Simulation summary

parallel bilayer of CdCl2 midway between AbC AbC and AbC BcA stacking, stacking notation starts at the bottom, capitals mark anions | rev-vdW-DF2 (remark: not checked against measurements) | ΔE_stack vs. AbC AbC: 13.13 meV per unit cell | interlayer separation measured between the facing planes of atoms: 3.084 Å